- Li5Zn2N3 [No. 160]: HSE calculated band gap 1.63 eV
- Ti2AlC MAX phase [P63/mmc]: r²SCAN density 4.04 g/cc, E_hull (compound itself excluded from the hull) -13 meV per atom, E_coh 5.93 eV/atom, electronic density of states at the Fermi level N(EF) 0.31 per eV per atom; vs lab value: density = 4.1 g/cm³ (211 MAX phase)
- ScTaMnFeSi2 [No. 26]: r²SCAN atomic volume 14.7 A^3/atom
- MgMn2GaSiTe6 [No. 159]: r²SCAN shear modulus 19 GPa, Young's modulus of elasticity 49 GPa
- NbTc4Ge2 [P42/mnm]: r²SCAN E_f -0.12 eV/atom
- GaTi3O8 [No. 12]: r2SCAN+U E_f -2.82 eV/atom
- TlSr2Cl5 [No. 14], neutral chlorine vacancy, at the Cl-rich extreme: r2SCAN+rVV10 E_f 4.39 eV
- YWN3 [No. 62], (100)-oriented surface: r²SCAN E_vac − E_VBM 5.92 eV
- LuCuO2 [No. 166]: HSE calculated smallest valence-to-conduction band separation at the same k-point 4.08 eV, calculated Eg (with SOC) 3.87 eV
- Cu3Se2S [No. 63]: r²SCAN E_f -0.24 eV/atom
- TlSnNb2S4 [No. 164]: r2SCAN+rVV10 atomic volume 20.7 A^3/atom
- Ti7Ge16OsO48 [No. 3]: HSE E_f -2.06 eV/atom